DFT results

Task: estimate the r2SCAN+rVV10 result for a film of tetragonal Cu$_2$ZnGeSe$_4$(001) on cubic GaAs(110), coincidence cell 2.
Answer: work of separation 0.513 J/m², shortest distance across 2.38 Å and interface dipole -0.0579 eV

Task: estimate the r2SCAN+rVV10 result for a film of tetragonal TiAlN$_2$(001) [rock salt (100)] on orthorhombic Sc$_2$Se$_3$(111) (remark: this method failed a lab check: work of separation).
Answer: work of separation 0.838 J/m²

Task: estimate the r2SCAN+rVV10 result for a film of fcc Pt(100) on orthorhombic Ba$_3$P$_4$(110), coincidence cell 3 (remark: this method failed a lab check: work of separation).
Answer: work of separation 2.67 J/m²

Task: estimate the r2SCAN+rVV10 result for a film of orthorhombic Nb$_5$B$_6$(010) on orthorhombic NbB(111), coincidence cell 3.
Answer: work of separation 4.29 J/m², shortest distance across 2.23 Å and contact potential -0.100 eV

Q: What does r2SCAN+rVV10 give for a film of fcc Pt(111) on orthorhombic Ta$_3$S$_2$(010)?
A: The work of separation is 1.41 J/m², the shortest distance across is 2.27 Å and the contact potential is 0.847 eV.

Task: estimate the r2SCAN+rVV10 result for a film of fcc Ag(110) on monoclinic NdCuS$_2$(001) (remark: this method failed a lab check: work of separation).
Answer: work of separation 0.988 J/m²

Task: estimate the r2SCAN+rVV10 result for a film of cubic RuS$_2$(100) on cubic CaS(100).
Answer: work of separation 1.08 J/m², shortest distance across 2.69 Å and interface dipole 1.44 eV

Task: estimate the r2SCAN+rVV10 result for a film of fcc Pb(111) on L-Mg$_2$NF(001) (remark: this method failed a lab check: work of separation).
Answer: work of separation 0.665 J/m²

Q: What does r2SCAN+rVV10 give for a film of tetragonal Rb$_2$HgO$_2$(001) on cubic GeTe(100)?
A: The work of separation is 0.271 J/m², the shortest distance across is 3.75 Å and the interface dipole is -0.909 eV.

Task: estimate the r2SCAN+rVV10 result for a film of bcc Ta(110) on hexagonal Li$_3$P(0001) (remark: this method failed a lab check: work of separation).
Answer: work of separation 1.33 J/m²

Q: What does r2SCAN+rVV10 give for a film of rock-salt GdSb(100) on tetragonal HgCdTe$_2$(001) [zincblende (100)] (remark: this method failed a lab check: work of separation)?
A: The work of separation is 0.854 J/m².

Task: estimate the r2SCAN+rVV10 result for the Co$_2$SbTe$_2$ bilayer (remark: this method failed a lab check: work of separation).
Answer: work of separation 0.574 J/m²

Q: What does r2SCAN+rVV10 give for a film of ilmenite-type CaSnO$_3$(10$\bar{1}$4) on tetragonal ZnSiAs$_2$(110), coincidence cell 2?
A: The work of separation is 1.51 J/m², the shortest distance across is 1.67 Å and the interface dipole is -0.505 eV.

Task: estimate the r2SCAN+rVV10 result for a film of rock-salt NaH(100) on tetragonal Sr$_3$SiO$_5$(101).
Answer: work of separation 0.692 J/m², shortest distance across 2.25 Å and interface dipole -0.609 eV

Task: estimate the r2SCAN+rVV10 result for a film of fcc Al(100) on cubic Bi$_4$Si$_3$O$_{12}$(110), coincidence cell 2 (remark: this method failed a lab check: work of separation).
Answer: work of separation 1.12 J/m²

Q: What does r2SCAN+rVV10 give for Rh(001) on LaInO3(100) (orthorhombic perovskite structure) (remark: this method failed a lab check: a work of adhesion's change between two substrates)?
A: The work of separation is 2.09 J/m², the work of adhesion (at most twice the metal's surface energy) is 2.09 J/m² and the contact angle is 109 degrees.

Task: estimate the r2SCAN+rVV10 result for Fm-3m Al(100) on P4/nmm BiOI(001), fit 2 (remark: this method failed a lab check: work of separation).
Answer: work of separation 0.259 J/m²

Task: estimate the r2SCAN+rVV10 result for a film of cubic AlAs(111)A on trigonal La$_2$O$_3$(0001).
Answer: work of separation 1.85 J/m², shortest distance across 1.84 Å and interface dipole 1.76 eV

Task: estimate the r2SCAN+rVV10 result for C2/c NdB3O6(10-1) on P21/c Bi2O3(10-1).
Answer: work of separation 0.565 J/m², shortest distance across 2.43 Å and interface dipole 0.484 eV

Task: estimate the r2SCAN+rVV10 result for Fm-3m InTe(110) on R-3c LaCuO3(11-20).
Answer: work of separation 1.63 J/m², shortest distance across 2.05 Å and contact potential -1.55 eV

Task: estimate the r2SCAN+rVV10 result for a film of monoclinic MoO$_2$(10$\bar{1}$) on monoclinic Hf$_2$Te(100).
Answer: work of separation 2.35 J/m², shortest distance across 2.02 Å and contact potential 2.00 eV

Q: What does r2SCAN+rVV10 give for a film of tetragonal SrO$_2$(001) on pyrochlore Ca$_2$Ta$_2$O$_7$(110)?
A: The work of separation is 0.832 J/m², the shortest distance across is 2.10 Å and the interface dipole is -0.356 eV.

Task: estimate the r2SCAN+rVV10 result for Pnma Pt2Ge3(100) on I4/mmm MoSi2(101).
Answer: work of separation 2.50 J/m², shortest distance across 2.31 Å and contact potential -0.489 eV

Task: estimate the r2SCAN+rVV10 result for P6/mmm YSi2(10-10) on Fm-3m SrO(100) (remark: this method failed a lab check: work of separation).
Answer: work of separation 0.760 J/m²

Task: estimate the r2SCAN+rVV10 result for Pm-3n W(100) on I222 Ag2BaSnS4(001) (remark: this method failed a lab check: work of separation).
Answer: work of separation 2.53 J/m²

Task: estimate the r2SCAN+rVV10 result for a film of monoclinic Ta$_2$O$_5$(100) on palmierite-type Ba$_3$P$_2$O$_8$(0001).
Answer: work of separation 0.419 J/m², shortest distance across 2.95 Å and interface dipole 0.284 eV

Task: estimate the r2SCAN+rVV10 result for a film of L10 NbIr(100) on trigonal HfTe$_2$(0001).
Answer: work of separation 1.59 J/m², shortest distance across 2.81 Å and contact potential -0.972 eV

Q: What does r2SCAN+rVV10 give for a film of cubic BeSe(110) on orthorhombic InGaN$_2$(010) [wurtzite (10-10)]?
A: The work of separation is 1.08 J/m², the shortest distance across is 1.58 Å and the interface dipole is 0.922 eV.

Q: What does r2SCAN+rVV10 give for P63/mmc SrCuAs(10-12) on F-43m InP(110)?
A: The work of separation is 1.33 J/m², the shortest distance across is 2.43 Å and the interface dipole is -1.22 eV.

Q: What does r2SCAN+rVV10 give for a film of hexagonal Tm(0001) on cubic TiC(100), coincidence cell 2?
A: The work of separation is 3.02 J/m², the shortest distance across is 2.37 Å and the contact potential is -1.27 eV.

Q: What does r2SCAN+rVV10 give for a film of orthorhombic HfGeTe$_4$(010) on rhombohedral Th$_3$N$_4$(01$\bar{1}$5)?
A: The work of separation is 0.411 J/m², the shortest distance across is 3.31 Å and the interface dipole is 0.691 eV.

Q: What does r2SCAN+rVV10 give for a film of cubic Lu$_2$Ti$_2$O$_7$(110) on fluorite ThO$_2$(110)?
A: The work of separation is 1.18 J/m², the shortest distance across is 1.94 Å and the interface dipole is 1.14 eV.